According to PET-OMat-S (machine-learned potential), monoclinic Y4CoRh5Sn4 (space group Pm) has a lowest optical phonon at the zone centre (negative if imaginary) of 76.06 cm⁻¹.
At the DFT-PBEsol level, orthorhombic Mn3SnN (space group Cmcm) shows a lowest optical phonon at the zone centre (negative if imaginary) of 88.40 cm⁻¹.
At the r²SCAN+D3(BJ) level, monoclinic C8H20AsLiO4 (space group C2/c) (pressurized to 3 GPa) shows a lowest optical phonon at the zone centre (negative if imaginary) of 44.70 cm⁻¹.
According to MACE-MPA-0 (machine-learned potential), orthorhombic LaIrGaSi (space group Cmcm) has a lowest optical phonon at the zone centre (negative if imaginary) of 49.18 cm⁻¹.